Calculated properties

compound, space group, method, remark, energy of mixing from Sr3PbO and Sr3SnO in the Pm-3m structure [meV/atom]
Sr6SnPbO2, "Fm-3m, No. 225", GGA-PBE, doubtful: it includes the strain energy of another functional's geometry, 0.409